Simulation summary

wurtzite Al<sub>0.67</sub>Sc<sub>0.33</sub>N containing 8.33 at.% gadolinium relative to total cations, stress-free, Al<sub>28</sub>Sc<sub>16</sub>Gd<sub>4</sub>N<sub>48</sub> SQS supercell, one configuration; r²SCAN+rVV10; effective coordination number of Al 4.0; mean bond length of Al 1.916 Å; effective coordination number of Sc 4.0; mean bond length of Sc 2.088 Å; effective coordination number of Gd 4.1; mean bond length of Gd 2.243 Å
zinc blende AlN with Ca on 16.7% of the cation sites and Ti on 16.7% of the cation sites, stress-free, one quasi-random Al32Ca8Ti8N48 cell; r²SCAN+rVV10; effective coordination number of Al 3.9; mean bond length of Al 1.906 Å; effective coordination number of Ti 3.9; mean bond length of Ti 1.928 Å; effective coordination number of Ca 4.0; mean bond length of Ca 2.261 Å
La-substituted AlN in the layered hexagonal phase, kept flat, with La at 16.7% cation-site occupancy, ε<sub>xx</sub> = ε<sub>yy</sub> = +2% referred to the wurtzite phase's (0001) plane, one SQS realization, Al<sub>40</sub>La<sub>8</sub>N<sub>48</sub>; r²SCAN+rVV10; effective coordination number of Al 3.6; mean bond length of Al 1.876 Å; effective coordination number of La 4.3; mean bond length of La 2.337 Å; effective coordination number of N 3.1; mean bond length of N 1.875 Å
Y-substituted Al<sub>0.67</sub>Sc<sub>0.33</sub>N in the layered hexagonal phase, kept flat, with Y at 8.33% cation-site occupancy, ε<sub>xx</sub> = ε<sub>yy</sub> = +1% referred to the wurtzite phase's (0001) plane, one SQS realization, Al<sub>28</sub>Sc<sub>16</sub>Y<sub>4</sub>N<sub>48</sub>; r²SCAN+rVV10; effective coordination number of Al 3.7; mean bond length of Al 1.900 Å; effective coordination number of Sc 4.4; mean bond length of Sc 2.073 Å; effective coordination number of Y 4.7; mean bond length of Y 2.190 Å